DFT results

C5HfTa3W (space group I4mm), (110) surface plane, 6.7 Å thick film
functional: HSE12s
work function: 3.5 eV

Ta2W (space group P-3m1), (0001) surface plane, 8.5 Å thick film
functional: HISS
work function: 3.8 eV

Ti3Ir (space group Immm), (010) surface, 4.4 Å film
functional: r²SCAN+SOC
work function: 4.3 eV

ordered Sr1.5Ca0.5Zn, (110) film, around 8 angstroms thick, outermost calcium swapped out for yttrium
functional: r²SCAN
work function: 2.8 eV

Zr2C (dizirconium carbide) (space group R-3m), (10-11) surface plane, 11.3 Å thick film
functional: LDA
work function: 3.4 eV

AuNi3Sn3 (space group Cm), (010) surface plane, 4.0 Å thick film
functional: EV93
work function: 4.0 eV

Ir2Rh (space group Immm), (001) surface plane, 12.1 Å thick film
functional: GGA-PBEsol
work function: 5.0 eV

CaGaIr2Y (space group Imm2), (100) surface plane, 10.1 Å thick film
functional: GGA-PBEsol
work function: 3.5 eV

CHf2Ni (space group Cmcm), (001) surface plane, 5.1 Å thick film
functional: HSE
work function: 3.8 eV

AlCaGaIr (space group R3m), (11-20) surface plane, 8.5 Å thick film
functional: vdW-DF-cx
work function: 3.7 eV

Au6Ag5Cu (space group Immm), (001) surface, 6.1 Å film
functional: HSE
work function: 4.5 eV

CuIn2Pd8, (100) film, slab thickness of about 13 Å, indexed in the ordered cell, In atoms nearest the surface replaced with Sn
functional: GGA-PBEsol
work function: 4.6 eV

Hf2Ru (space group P4/mmm), (110) surface plane, 9.1 Å thick film
functional: r²SCAN
work function: 4.2 eV

LaPdAuIn (space group R3m), (11-20) surface, 9.4 Å film
functional: optB86b-vdW
work function: 3.9 eV

CaNbB4, (11-20) film, about 8 Å thick
functional: HISS
work function: 3.7 eV

AgHfZr2 (space group P4/mmm), (110) surface plane, 4.4 Å thick film
functional: GGA-PBEsol
work function: 3.9 eV

V2WB6 (space group P6/mmm), (10-10) surface, 13.6 Å film
functional: r²SCAN
work function: 5.3 eV

B2Rh2Sr (space group Fddd), (010) surface plane, 9.3 Å thick film
functional: GGA-PBEsol
work function: 3.9 eV

La2Pt2Au (space group P4/mbm), (100) surface, 11.5 Å film
functional: vdW-DF2
work function: 3.6 eV

Hf2IrO8Ti, (010) film, t_film ≈ 10 Å, surface ∥ parent {110}_tet
functional: LDA
remark: doubtful
work function: 5.9 eV

Ba3TcO6 (space group C2/m), (010) surface, 12.0 Å film
functional: BEEF-vdW
work function: 2.9 eV

AsSbSe2U2 (space group P2_1/m), (010) surface plane, 8.0 Å thick film
functional: PBEsol+SOC
work function: 4.1 eV

ScMo5 (space group Cmmm), (010) surface, 9.6 Å film
functional: optPBE-vdW
work function: 4.2 eV

ordered Hf0.5Ti0.5VO4, (100) film, slab thickness of about 10 Å, indexed in the ordered cell, O atoms nearest the surface replaced with S
functional: HISS
remark: doubtful: this k-mesh is coarse for a metal
work function: 6.8 eV